Calculated properties

crystal  symmetry  system  method  remark  result
AuGaLi2  F-43m  -  r²SCAN  not checked against measurements  share of the projected density of states at the Fermi level (Li s orbitals) 6 %; share of the projected density of states at the Fermi level (Li p orbitals) 5 %; share of the projected density of states at the Fermi level (Au s orbitals) 4 %; share of the projected density of states at the Fermi level (Au p orbitals) 6 %; share of the projected density of states at the Fermi level (Au d orbitals) 10 %; share of the projected density of states at the Fermi level (Ga s orbitals) 5 %
clean Si(001)-2x1  -  reaction H2O(g) → OH* + H* (dissociative adsorption) at neighbouring atoms of two dimers in one row (bare Si and bare Si), surface supercell of 2.36 nm²  r²SCAN+rVV10  this method missed its lab check on barriers; the path was followed in a higher electronic state  activation barrier (from the adsorbed state) 0.30 eV; transition-state energy (relative to the separated reactants) -0.65 eV; reverse barrier 1.97 eV
amorphous SiO2 with 4.1 OH/nm²  -  reaction HexSH → C6H13S* + H* (by S-H scission, opening one of the surface's Si-O bonds; HexSH = hexanethiol), supercell area of 1.45 nm²  HSE06-D3(BJ)//r²SCAN+rVV10  not checked against measurements; one patch of a glass that a learned potential made; the slab has a lower form  reaction energy (from the separated reactants to the adsorbed products) -0.36 eV
defect complex of an oxygen vacancy and an added fluorine atom near the a-HfO2/a-InGaZn4O7 heterointerface  -  a-InGaZn4O7 side of interface 1, d = 2.7 Å  HSE06  one site in one model; includes a wider rearrangement of the stack; a lower structure may be missing; not checked against measurements  binding energy (positive if bound) relative to a free F atom (Fermi level at the VBM of amorphous InGaZn4O7) 2.01 eV; binding energy (positive if bound) relative to a free F atom (Fermi level at mid-gap of amorphous InGaZn4O7) 3.25 eV; binding energy (positive if bound) relative to a free F atom (Fermi level at the CBM of amorphous InGaZn4O7) 4.49 eV
surface decomposition of SiI3CH3* to SiI2CH3* + I* on the Si termination of tetragonal-phase MoSi2(112)  -  -  RPBE//rev-vdW-DF2  -  energy of the transition state relative to the gas-phase reactant 0.66 eV
P42/nmc Hf0.5Zr0.5O2 containing 6.25 cation% Al, 6.25 cation% Y and compensating vacancies on 3.12% of O sites  -  fully relaxed, single Hf14Zr14Al2Y2O62 SQS  LDA  not checked against measurements; the tetragonal cell is distorted, and is tetragonal only on average  shortest edge of the pseudocubic cell 5.043 Å; middle edge of the pseudocubic cell 5.049 Å; longest edge of the pseudocubic cell 5.089 Å
adsorbate-free Mo (110) facet  -  C atom (bonded to H, 2 C and Ru, and to Mo of the surface; C-C 1.42 to 1.51 Å, C-Ru 2.23 Å, C-surface Mo 2.19 Å) of intact adsorbed (benzene)(1,3-cyclohexadiene)ruthenium, 0.89 nm⁻² coverage  r²SCAN on r²SCAN+rVV10 geometries  partly dissociated, with a bond stretched by over 18%  Bader charge of C (ground state) -0.35 e; Bader charge of C (with the core hole, counting its charge) -1.23 e; adsorbate's gain of Bader electrons with the core hole (which overstates the charge transfer) 0.80
gas-phase dissociative electron attachment e⁻ + HfCp(OH)3 → Hf(OH)3⁻ + Cp  -  -  PBE0-D3(BJ)//ωB97X-D3(BJ)  not checked against measurements  thermochemical threshold energy at 0 K 3.60 eV
perovskite SrTiO3  -  (111) film at +0.5% biaxial strain, space group Cc, pseudocubic axes a ≤ b ≤ c  PBEsol on r²SCAN+rVV10 geometries  not checked against measurements; its symmetry isn't settled  mean Born effective charge of Sr along a 2.54 e; mean Born effective charge of Sr along b 2.55 e; mean Born effective charge of Sr along c 2.55 e; mean Born effective charge of Ti along a 7.01 e; mean Born effective charge of Ti along b 7.04 e; mean Born effective charge of Ti along c 7.04 e
elementary step SiH3Cl* → SiH2Cl* + H* on the Ru/Si-terminated (110) surface of RuSi in the CsCl structure type  -  -  harmonic transition-state theory on rev-vdW-DF2  this method missed its lab check on barriers; it probably has a faster way to split  log10 of the forward rate constant in s⁻¹ (200 °C) 10.4; log10 of the forward rate constant in s⁻¹ (300 °C) 10.9; log10 of the forward rate constant in s⁻¹ (400 °C) 11.3; log10 of the backward rate constant in s⁻¹ (300 °C, per site at unit coverages) 10.3; log10 of the reaction probability per collision from the gas (300 °C) 0.0
bare (111) face of copper  -  reaction HfCp(NMe2)3 → Hf(C5H5)(NMe2)2* + NMe2* (HfCp(NMe2)3 = (cyclopentadienyl)tris(dimethylamido)hafnium) at a full inhibitor layer of CF3COOH (bound by CF3COOH → C2O2F3* + ½ H2; 6.1 per nm²), less one molecule per cell,, at a gas pressure of 10 Pa, in a 1.48 nm² simulation cell  transition-state theory on rev-vdW-DF2//r²SCAN+rVV10  not checked against measurements; a surface atom is drawn up, over an unknown barrier; from a constrained structure, not a true saddle; the adsorbed precursor is ionized, so this holds only at about one per cell; the inhibitors move aside, over an unknown barrier; with estimated vibrations  log10 of the rate constant of the reaction from the adsorbed state in s⁻¹ (250 °C) -6.8
clean (100)-oriented TiN surface  -  surface Ti atom (bonded to 5 N, and to Cl of the adsorbate; level with the adsorbate-free surface's top heavy atom; one of 4 alike) beside intact adsorbed TiCl4, 0.86 nm⁻² coverage  r²SCAN on r²SCAN+rVV10 geometries  -  Bader charge of Ti (ground state) 1.82 e; Bader charge of Ti (with the core hole, counting its charge) 1.45 e